We ran r²SCAN with HSE06 band edges on oxygen-site hydrogen in rhombohedral BaTiO3 (under the most favourable growth conditions for the dopant, Δμ_H = -0.71 eV and Δμ_O = -5.41 eV relative to the elemental phases) (remark: not checked against measurements) and found that its formation energy at the VBM for charge state +1 is -3.72 eV and its formation energy with the Fermi level at midgap is -1.74 eV.

When MeOH adsorbed on bare Co(0001) (coverage 1.19 per nm², intact) is calculated with rev-vdW-DF2 (remark: the same calculation in r2SCAN+rVV10 missed its lab check), the E_slab+ads − E_slab − E_ads,free is -0.57 eV.

When a phosphorus interstitial defect in GaAs (in the lowest-energy configuration along its migration path) is calculated with HSE06 (remark: a rival form or path lies close; the same calculation in r2SCAN missed its lab check), the P_min (q = +1, E_F at VBM), lowest principal value of the elastic dipole tensor P_ij (P > 0 for expansion) is 6.2 eV, the intermediate principal value of the force dipole tensor (elastic dipole, positive for dilation of the crystal) in the +1 charge state, E_F at the valence band top is 9.2 eV and the maximum eigenvalue of the elastic dipole tensor P_ij for q = +1 and E_F = E_VBM (positive = expansive) is 19.3 eV.

When As on C's site next to a vacancy of C in C [Fd-3m] (in its lowest form at each charge) is calculated with DD-r²SCAN, the defect relaxation volume in charge state -1 at E_F = E_VBM is 4.9 Å^3, the relaxation volume of the defect with charge -1, electron chemical potential at the CBM is 4.1 Å^3, the dΔE_f/dε for (001) in-plane biaxial strain (positive in tension), q = -1, ε_F = 0 at the VBM is -258 meV/%, the minimum ∂E_form/∂ε over orientations, uniaxial tension along [110] with lateral relaxation, charge state -1, Fermi level at E_v is -305 meV/% and the maximum strain derivative of the defect formation energy over orientations, uniaxial tension along [110], charge state -1, Fermi level at the VBM is 50 meV/%.

When the gas-phase dissociative electron attachment e⁻ + 1,4-C6H4F2 → C6H3F2⁻ (SMILES Fc1[c]cc(F)cc1) + H (parent molecule: 1,4-difluorobenzene) is calculated with r²SCAN-D4//ωB97X-D3(BJ) (remark: not checked against measurements), the thermodynamic threshold energy at 0 K is 2.91 eV.

We ran r2SCAN on Ge on Ga's site next to a vacancy of Ga in wurtzite GaN [P63mc] (charge -2) (remark: such values missed their lab check) and found that its initial-state shift in N 1s core-electron binding energy (ΔCEBE) from its perfect-crystal value, for a single atom 1.2 Å from the defect center is -1.52 eV, its initial-state shift in N 1s core-electron binding energy (ΔCEBE) from its perfect-crystal value, for a single atom 2.1 Å from the defect center is -0.24 eV, its initial-state shift in N 1s core-electron binding energy (ΔCEBE) from its perfect-crystal value, for a single atom 2.6 Å from the defect center is -2.20 eV, its initial-state shift in N 1s core-electron binding energy (ΔCEBE) from its perfect-crystal value, for a single atom 2.7 Å from the defect center is -2.21 eV, its initial-state E_B(defective) − E_B(pristine) for N 1s, averaged over 2 atoms 3.1 Å from the defect center is -0.10 eV and its initial-state shift in N 1s core-electron binding energy (ΔCEBE) from its perfect-crystal value, for a single atom 3.5 Å from the defect center is -2.21 eV.

When Ti(NH2)Cl4* → TiCl4* + NH2* on N/Ti-terminated TiN(100) is calculated with harmonic transition-state theory on RPBE//rev-vdW-DF2, the log10 of the forward rate coefficient in s⁻¹ at 200 °C is 1.0, the log10 of the forward rate coefficient in s⁻¹ at 300 °C is 3.0, the log10 of the forward rate coefficient in s⁻¹ at 400 °C is 4.5 and the log10 of the reverse reaction rate per site in s⁻¹ at unit coverages and 300 °C is 2.3.

When oxygen-site phosphorus in quartz (SiO2) [P3221] (spin magnetic moments of 1 and 0 μB in charge states +4 and +3, respectively, metastable in charge state +4) is calculated with HISS (remark: it has rearranged away from the named sites; one charge is never the lowest (negative U); an unsure charge correction; such values missed their lab check), the vertical transition energy for radiative electron capture, initial charge state +4 is 4.80 eV and the E_opt (vertical), hole photoionization to the valence band from charge +4 is 4.17 eV.

When arsenic-site tungsten in alpha-As2Te3 (4i Wyckoff site, 6 Te neighbours, mean distance 2.87 Å) is calculated with DD-RSH-CAM (remark: spin-orbit coupling matters here, and is left out; less sure for a partly filled d or f shell; a charge may not be stable; this method missed its lab check), the (+3/+1) transition level above the valence band is 0.00 eV and the (+3/+1) transition level below the conduction band is 0.60 eV.

We ran r2SCAN on silicon-site carbon adjacent to a hydrogen interstitial defect in β-Si3N4 (charge +1, atom: C with 3 N at 1.37 to 1.41 Å, part of the defect) and found that its net Bader charge on C in the ground state is 1.55 e.

We ran RPBE on rescaled r²SCAN geometries on a freestanding 3.1-nm-thick (111)-oriented thin film of Cu [Fm-3m] (15 layers of atoms, upper face decorated with ordered fluorine adatoms (9 nm⁻²), J ∥ [1-21], T = 300 K) (remark: not checked against measurements) and found that its ballistic Landauer conductance per width is 39.4 G₀/nm, its area-specific ballistic conductance G_bal/A is 0.960 ×10¹⁵ S/m², its ballistic G/A as a fraction of the bulk value is 0.895, its (σ/τ)/(σ/τ)_bulk at equal constant τ is 0.778 and its ballistic conductance ratio G/G_clean (same crystallographic direction) is 0.931.

When tricarbonyl(trimethylenemethane)ruthenium adsorbed on a full inhibitor layer of (dimethylamino)trimethylsilane (bound by SiMe3(NMe2) + H* → SiC3H9* + C2H7N; 2.7 per nm²), less one molecule per cell, on amorphous WO3 with 4.1 OH per nm² (a model of tungsten's native oxide) (1.46 nm² cell) is calculated with transition-state theory on HSE06-D3(BJ)//r²SCAN+rVV10 (remark: not checked against measurements; one patch of a glass that a learned potential made; with estimated vibrations), the activation energy for molecular desorption from the Arrhenius equation at 250 °C is 0.70 eV, the base-10 logarithm of the rate constant for desorption of the intact molecule in s⁻¹ at 150 °C is 9.2, the base-10 logarithm of the rate constant for desorption of the intact molecule in s⁻¹ at 250 °C is 10.8 and the base-10 logarithm of the rate constant for desorption of the intact molecule in s⁻¹ at 350 °C is 11.9.